bare alpha-Al2O3 (0001), Ga atom (bonded to 3 Cl, and to 3 O of the surface) of intact adsorbed GaCl3, areal coverage of 0.73 per square nanometer by r²SCAN ΔSCF on r²SCAN+rVV10 geometries (remark: its lab check passed, but had no case like this; its calibration, in a metal, may not carry over) => BE(Ga 2p3/2) relative to E_vac of the surface prior to adsorption (single-line experimental calibration) 1124.03 eV
hydroxylated wurtzite ZnO(0001), with 5.6 bridging OH per nm², Ga atom (in C4H12GaN2; bonded to 2 N, and to 2 O of the surface) of the adsorbed product of the step O-H* + Ga(NMe2)3 → O-Ga(NMe2)2* + HNMe2, coverage 0.92 per nm² by HSE06 ΔSCF on r²SCAN+rVV10 geometries (remark: its lab check passed, but had no case like this; the slab has an unscreened polarization field; the slab's own field lowers the top's lines by roughly 0.2 eV against the substrate's; its calibration, in a metal, may not carry over; the product may have lower forms) => BE(Ga 2p3/2) relative to E_vac of the surface prior to adsorption (single-line experimental calibration) 1119.64 eV
α-cristobalite SiO2 (101) with silanol number α_OH = 4.9 nm⁻² (single silanols), Ga atom (in C2H6GaN; bonded to N, and to 2 O of the surface) of the adsorbed product of the step O-Ga(NMe2)2* + H → O-Ga(NMe2)* + HNMe2 (earlier: Ga(NMe2)3 monomer binds at O-H and loses NMe2 as HNMe2), areal coverage of 0.61 per square nanometer by r²SCAN ΔSCF on r²SCAN+rVV10 geometries (remark: its lab check passed, but had no case like this; its calibration, in a metal, may not carry over; the product may have lower forms; about the mean of a spin-split line) => BE(Ga 2p3/2) relative to E_vac of the surface prior to adsorption (single-line experimental calibration) 1123.36 eV
amorphous InGaZnO4 with 6.9 OH groups/nm², surface Ga atom (bonded to 4 O, and to O of the adsorbate; 2.2 Å below the adsorbate-free surface's top heavy atom) beside the adsorbed product of the step O-HfCl3* + H2O → O-HfCl2(OH)* + HCl (earlier: HfCl4 binds at O-H and loses Cl as HCl), areal coverage of 0.86 per square nanometer by HSE06 ΔSCF on r²SCAN+rVV10 geometries (remark: its lab check passed, but had no case like this; one small patch, and a learned potential made the glass; the surface is metastable, as it has a lower form; its calibration, in a metal, may not carry over; the product may have lower forms) => BE(Ga 2p3/2) relative to E_vac of the surface prior to adsorption (single-line experimental calibration) 1122.09 eV